YTiAl2O6 [I-42m] by DFT (PBE) -> crystal density 4.854 g cm⁻³, average distance from each atom to its closest neighbor 1.949 Å, unit-cell parameter a 5.159 Å, unit-cell edge length c 7.370 Å, ⟨dNN⟩ (Ti site, 4-fold coordination) 2.131 Å